DFT results

[RPA@r2SCAN] ScPb2TaO6 (I4/m, No. 87): energy relative to the Fm-3m structure = -16.37 meV/atom